Simulation summary

tetragonal rutile stannic oxide, S substitutional on O (SO), neutral, 1e20 defects/cm³, averaged over directions by PBEsol (partly with r2SCAN force constants) + T-matrix and Boltzmann transport (remark: the same calculation in r2SCAN missed its lab check) => lattice contribution to the thermal conductivity at 200 K 44.2 W/mK, lattice contribution to the thermal conductivity at 400 K 22.3 W/mK, lattice contribution to the thermal conductivity at 600 K 14.9 W/mK